Computed values

| Compound | Space group | System | Theory | Remark | Result |
|---|---|---|---|---|---|
| Ru | P63/mmc | adsorbed atomic F on the (0001) surface, unreconstructed, with the A step (close-packed, with a square microfacet), on the vicinal (01-19) surface with terraces 10.5 Å wide on average, between A and B steps in turn, one F per 8.1 Å of step, with F in the terrace's middle, in an fcc hollow, bonded to 3 Ru of the terrace | DFT-PBEsol | converged only to about 0.04 eV | work-function shift Δφ with respect to the clean surface 0.07 eV |
| InGaZnO4 | P2/m | O self-interstitial neighboring a H interstitial defect, with its cations ordered, in its lowest form at each charge | DFT (r2SCAN) | the pair may not be bound; the supercell may bias an open shell's anisotropy; not checked against measurements | lowest principal value of the force dipole tensor at defect charge q = +2, Fermi level at the top of the valence band (positive when it dilates the crystal) 11.1 eV; elastic dipole P_mid (intermediate eigenvalue, positive for outward expansion of the crystal), charge +2, EF = VBM 15.2 eV; maximum principal elastic dipole, charge +2, EF − E_VBM = 0 (positive for expansion) 36.8 eV |
| bond scission in SiH3Cl* giving SiH3* + Cl* on Si-terminated tetragonal MoSi2(112) after adsorption of an additional 16.9 Si atoms nm⁻² | - | 1.24 nm² cell | r²SCAN+rVV10//rev-vdW-DF2 | the same calculation in rev-vdW-DF2 missed its lab check on clean surfaces' barriers; the layer has a lower arrangement that the search missed; the surface itself rearranges; counts from the reactant's rearranged layer | transition-state level on the energy profile, with the gas-phase reactant as zero 0.26 eV |
| amorphous HfO2 with 6.7 OH per nm² | - | tetrakis(dimethylamido)hafnium adsorbed on a full inhibitor layer of butylphosphonic acid (bound by BuPO3H2 + OH* → PC4H10O3* + H2O; 3.3 per nm²), 1.19 nm² cell | r²SCAN+rVV10 | not checked against measurements; one patch of a glass that a learned potential made | E_ads of the molecule (negative = bound) -0.78 eV |
| wurtzite AlN | - | (0001) film at +2% biaxial strain, lowest unconstrained path found for polarization reversal in 48 formula units | DFT (r2SCAN) | not checked against measurements | ferroelectric switching barrier 83.9 meV per formula unit |
| gaseous Ti(OMe)3 | - | name: trimethoxotitanium | ωB97X-D3(BJ) | - | central atom–ligand distance d(Ti–O) 1.798 Å; ∠O–Ti–O 120 degrees |
| Zr(NEtMe)4 adsorbed on amorphous Al2O3 with 7.2 F per nm² | - | coverage 0.45 per nm², intact | r²SCAN+rVV10 | not checked against measurements; one small patch, and a learned potential made the glass; the surface is metastable, as it has a lower form | adsorption energy (negative if bound) -2.77 eV |
| bare Mo(110) slab | - | inhibitor layer of HCOOH (bound by HCOOH → CHO2* + ½ H2), 1.54 nm² cell, 0.7 molecules per nm² | r²SCAN+rVV10 | - | van der Waals surface coverage 0.10; widest opening diameter 10.7 Å; mean height of the topmost atoms of the molecules above the surface 2.8 Å |
| Ir adatom on a free-standing 1T-ZrS2 monolayer with a nearest-neighbour S divacancy across the layer, one vacancy in the top and one in the bottom face | - | - | rev-vdW-DF2 on r²SCAN+rVV10 geometries | the same calculation in r2SCAN+rVV10 missed its lab check; the empty opening is metastable | Eb at the lowest-energy site, relative to the free atom (positive = bound) 7.84 eV; relative energy of the permeation transition state (reference: isolated atom) -6.30 eV; energy at the global minimum site vs. adatom on the pristine sheet -2.21 eV; transition-state energy for passing through the sheet, relative to an adatom on the pristine sheet -0.67 eV |
| gas-phase reaction e + Ge(OH)2 → OH⁺ + Ge(OH) + 2e | - | - | CCSD(T)//ωB97X-D3(BJ) | not checked against measurements | 0 K thermochemical threshold energy 17.50 eV |
| gas-phase dissociative electron attachment e⁻ + TeH(OEt) → Te(OEt) + H⁻ | - | - | CCSD(T)//ωB97X-D3(BJ) | not checked against measurements | 0 K thermochemical threshold energy 1.92 eV |
| amorphous SiO2 with 4.1 OH per nm², carrying the product of O-H* + Mo(cht)(CO)3 → O-Mo(CO)3(cht·H)* | - | reaction Mo(CO)3(cht·H)* + H2 → MoH(CO)3(cht·H)* + H* (with that H on an atom that held the fragment), 1.45 nm² cell | rev-vdW-DF2//r²SCAN+rVV10 | not checked against measurements; a product has no bond to the surface, and might desorb; one patch of a glass that a learned potential made; other bonds change too; the reference surface relaxed to a lower form; the slab has a lower form | adsorbed-product state energy with respect to the isolated reactants 0.15 eV |
| gaseous Mo(cyclo[NSiH2NHSiH2])(OH)F4 | - | - | ωB97X-V | - | μ_tot 5.15 D |
| hydroxyl-covered monoclinic ZrO2(-111) with a bridging OH density of 4.5 × 10¹⁴ cm⁻² | - | surface O atom (bonded to Zr, and to Hf of the adsorbate; accepting an H bond from O; 0.4 Å above the adsorbate-free surface's top heavy atom) beside the adsorbed product of the step O-H* + Hf(NMe2)4 → O-Hf(NMe2)3* + HNMe2, coverage 0.75 per nm² | r²SCAN ΔSCF on r²SCAN+rVV10 geometries | its lab check passed, but had no case like this; the product may have lower forms | O 1s core-electron binding energy (CEBE) from the adsorbate-free substrate's vacuum level on a scale anchored to one measured line 534.45 eV; O 1s binding energy shift relative to the substrate peak -0.21 eV; initial-state part of BE(O 1s) − BE(substrate O 1s) -0.26 eV; O 1s final-state shift vs. the substrate line 0.05 eV |
| perovskite SrTiO3:Nb,N (1 Nb_Ti + 1 N_O per 8 f.u.) | - | lowest arrangement found, stress-free, space group P1, pseudocubic axes a ≤ b ≤ c | r²SCAN+rVV10 | not checked against measurements; the cell is polar, so this may be a frozen ferroelectric's response; omits the quantum motion that keeps real SrTiO3 non-polar; includes local shifts around the defects | ionic polarisation (point-charge model, formal valences) 16.3 μC/cm² |
| otherwise H-covered Si(001)-2×1 | - | reaction SiCl3* + H* → SiCl2* + HCl(g) (elimination from an adsorbed fragment; the group's Cl leaves with the other site's H, and its Si atom bonds to that site) at the two atoms of one dimer (Ge-SiCl3 and Ge-H), 2.36 nm² cell | ωB97M-V//r²SCAN+rVV10 | not checked against measurements | overall reaction energy, products separated 2.36 eV; E_rxn, adsorbed final state, no desorption 2.12 eV; energy of desorption of the gaseous product 0.24 eV |
| CH3C(CH)O(ads) on TiN(100) with N/Ti termination | - | - | RPBE//rev-vdW-DF2 | the same calculation in rev-vdW-DF2 missed its lab check | formation energy referenced to gas-phase CH4, H2O and H2 3.53 eV |
| gas-phase dissociation InMe2(StBu) → InMe2 + StBu | - | - | ωB97M-V//ωB97X-D3(BJ) | not checked against measurements | bond dissociation energy at 0 K 3.22 eV |
| bare Co(0001) versus methylated amorphous SiO2 (a model of SiOCH), with 2.8 Si-CH3 and 1.4 OH per nm² | - | initial uptake of bis(ethylcyclopentadienyl)ruthenium after the inhibitor bis(dimethylamino)dimethylsilane (100 Pa; a layer with a one-molecule gap in each cell wherever it stays, which leaves Co(0001) and SiOCH with none), precursor at 10 Pa | transition-state theory on r²SCAN+rVV10 (no better than guessing on published processes) | this method missed its lab check on sticking probabilities; first steps on ideal surfaces, not a film's selectivity; one patch of a glass that a learned potential made; the limits are for a further step that takes 1 s or no time; the slab may have a lower form; this approach missed its lab check on selectivity; uptake on Co(0001) may be too high; uptake on SiOCH may be too high | lower bound on log10 of the ratio of uptake rates, Co(0001) to SiOCH, at 150 °C 18.8; upper limit of log10(R_Co(0001)/R_SiOCH) for uptake at 150 °C 22.8 |
| N_O defect in a-In-Zn-O (In/Zn = 1/2) | - | at an O site originally bonded to Zn at 1.93 Å, Zn at 2.07 Å, Zn at 2.07 Å, Zn at 2.15 Å, Zn at 2.16 Å | DD-PBE0 | a learned potential made the glass; not checked against measurements, and a related check on crystals missed; a single hole may be bound too weakly; one site in one model | (+1/0) donor level below the conduction band 0.81 eV; (0/-1) acceptor level below the conduction band 1.17 eV; (+1/0) donor level above the valence band 1.89 eV; (0/-1) acceptor level above the valence band 1.52 eV |
| GaN (0001) face bearing H2O on one in four first-layer Ga atoms and OH on all the others, once Br has displaced 2.9 OH/nm² | - | 1.05 nm² cell | HSE06//r²SCAN+rVV10 | a rebuilt layer, which a real surface needn't reach; the polar slab has an unscreened field; the starting surface has a lower form | vacuum-referenced VBM of the slab's upper half -7.32 eV; conduction band minimum of the slab's upper half relative to vacuum -3.38 eV |
| amorphous oxide with a metal composition of In:Ga:Zn = 3:2:1 | - | O atom (bonded to 3 In; 3.07 Å from the defect) at interstitial H (charge -1; as a hydroxyl; nearest metals Ga at 2.4 Å, In at 2.8 Å, In at 2.9 Å, In at 3.1 Å and Ga at 3.1 Å) | DFT (r2SCAN) | not checked against measurements; a learned potential made the glass; metals trap two of the electrons, and in HSE06 such forms are almost never as stable as charge +1; includes a lasting rearrangement of the glass; without the cell's charged background, about 0.2 eV higher per unit of positive charge; with the core hole its sign may differ | initial-state O 1s core-level binding energy shift relative to the O average in the defect-free film -0.23 eV; change in the atom's initial-state O 1s binding energy on introducing the defect -0.36 eV |
| aqueous cleavage of the Sn-O bond of Sn(OH)3-OGa(OH)2(H2O) (a cluster model of an oxide of In, Ga, Zn or Sn, such as IGZO or ITO) by H3PO4 | - | 3 further explicit waters, etchant at 1 mol/L, a path on which the metal first binds the new group | LC-ωPBE-D3(BJ)/SMD//B3LYP-D4 | this method missed its lab check; includes the metal's uptake of water; the metal may hold too few waters; forms with a further bridge, which can be much lower, were left out | Gibbs free energy of association of the separated reactants into the reactant complex at 25 °C -36.8 kJ mol⁻¹; ΔG‡(TS1) vs. separated reactants (Sn–O formation, 25 °C) -27.8 kJ mol⁻¹; G_rel of the 1st intermediate (intact bond, new metal-bound group other than H2O, T = 25 °C, referenced to separated reactants) -50.2 kJ mol⁻¹; TS2 free energy vs. free reactants (2 H transfers, 25 °C) -50.3 kJ mol⁻¹; second-intermediate free energy referenced to the free reactants (bond not yet broken, entering group other than water bonded to the metal, 25 °C) -96.8 kJ mol⁻¹; G(TS3, Sn-O forming) − G(separated reactants) at 25 °C -68.8 kJ mol⁻¹ |
| Hf0.5Zr0.5O2 (Pca2₁) | - | (101) film at +3% biaxial strain, one quasi-random Hf16Zr16O64 cell | r²SCAN+rVV10 | not checked against measurements | unit-cell dimension a 5.272 Å; b-axis lattice constant 5.191 Å; unit-cell edge c 5.075 Å |